[GGA-PBEsol] MoNb2CN2 in P3m1: atomic volume = 10.5 Å3/atom
[PET-OMat-S (machine-learned potential)] cubic bismuth iron oxide: total-energy difference E − E_C2/m = 198.0 meV atom⁻¹
[SCAN] Fe2BaPAs in I4mm: N(E) within ~0.2 eV of EF = 0.534 states/eV per atom
[GGA-PBE] Pb2SbTaO6 in Amm2: atomic volume = 18.8 Å3/atom